Hf7Sn8TcF48 (Fm-3m); r2SCAN0 (remark: the magnetic order is undecided); net spin moment 0.05 μB per atom
Ta3Ge (P42/n); r2SCAN+rVV10; net spin moment 0.00 μB per atom
MgCdSi2Sb4 (I-4); r²SCAN; net spin moment 0.00 μB per atom
Ba8LaZr6TaO24 (Pm-3m); r2SCAN0; net spin moment 0.00 μB per atom